DFT results

Q: What does r²SCAN give for Ti2As in #157?
A: The near-Fermi-level density of states (DOS, window half-width ≈ 0.4 eV) is 0.943 states/eV per atom.

Q: What does r2SCAN+rVV10 give for the neutral Sc vacancy (V_Sc) in Mg7Sc in #139 (72-atom host supercell)?
A: The near-Fermi-level density of states (DOS, window half-width ≈ 0.4 eV) is 0.515 states/eV per atom.

Q: What does GGA-PBEsol give for the neutral H interstitial (H_i) in Pt3B in #17 (32-atom host supercell)?
A: The near-Fermi-level density of states (DOS, window half-width ≈ 0.4 eV) is 0.436 states/eV per atom.

Task: estimate the r²SCAN result for a neutral Sn vacancy (site 3 of 3) in Ag6Sn5 in C2/c (44-atom cell).
Answer: near-Fermi-level density of states (DOS, window half-width ≈ 0.4 eV) 0.352 states/eV per atom

Task: estimate the optPBE-vdW result for Cd at the Ag position (Cd_Ag) (site 3 of 3) in Ag3Cu in #129 (substitution level 1/24).
Answer: near-Fermi-level density of states (DOS, window half-width ≈ 0.4 eV) 0.292 states/eV per atom

Q: What does GGA-PBEsol give for the neutral F interstitial (F_i) in Cu6CrO8 in #225 (30-atom host supercell)?
A: The near-Fermi-level density of states (DOS, window half-width ≈ 0.4 eV) is 0.400 states/eV per atom, the spin polarisation of the electronic states near the Fermi level is -3.18 %, the total spin magnetic moment of the cell is 4.379 μB and the maximum local spin moment is 2.118 μB.

Q: What does r²SCAN give for V3Al in #223?
A: The near-Fermi-level density of states (DOS, window half-width ≈ 0.4 eV) is 1.208 states/eV per atom, the spin polarisation of the electronic states near the Fermi level is -14.44 % and the maximum local spin moment is 0.478 μB.

Q: What does GAM give for FeNi14Si in #123?
A: The near-Fermi-level density of states (DOS, window half-width ≈ 0.4 eV) is 1.226 states/eV per atom, the spin polarisation of the electronic states near the Fermi level is -67.67 % and the maximum local spin moment is 3.037 μB.

Q: What does HSE give for Ga substituting for Al in Pt3Al in Pm-3m (1 in 8)?
A: The near-Fermi-level density of states (DOS, window half-width ≈ 0.4 eV) is 0.493 states/eV per atom.

Task: estimate the r²SCAN result for Ge at the In position (Ge_In) in BaCa2Mg2In2 in #166 (substitution level 1/8).
Answer: near-Fermi-level density of states (DOS, window half-width ≈ 0.4 eV) 0.458 states/eV per atom

Task: estimate the HSE result for I at the Se position (I_Se) (4-fold site) in orthorhombic CuSe (substitution level 1/18).
Answer: near-Fermi-level density of states (DOS, window half-width ≈ 0.4 eV) 0.277 states/eV per atom

Task: estimate the BEEF-vdW result for Ag substituting for Cu in SrPt2CuGa in I-4m2 (1 in 5).
Answer: near-Fermi-level density of states (DOS, window half-width ≈ 0.4 eV) 0.412 states/eV per atom

Task: estimate the r²SCAN result for FePd9Ag2 in #123.
Answer: near-Fermi-level density of states (DOS, window half-width ≈ 0.4 eV) 0.801 states/eV per atom, spin polarisation of the electronic states near the Fermi level -25.90 % and maximum local spin moment 3.509 μB

Task: estimate the r2SCAN+SOC result for W at the Ta position (W_Ta) in TaIrSi in #62 (substitution level 1/8).
Answer: near-Fermi-level density of states (DOS, window half-width ≈ 0.4 eV) 0.325 states/eV per atom

Q: What does GGA-PBEsol give for neutral Ag on the Hf site (Ag_Hf) in HfPd2Ag in #123 (32-atom host supercell)?
A: The near-Fermi-level density of states (DOS, window half-width ≈ 0.4 eV) is 0.337 states/eV per atom.

Q: What does GGA-PBEsol give for neutral Y on the Ga site (Y_Ga) (site 1 of 3) in MgY4Ga3 in #123 (32-atom host supercell)?
A: The near-Fermi-level density of states (DOS, window half-width ≈ 0.4 eV) is 0.828 states/eV per atom.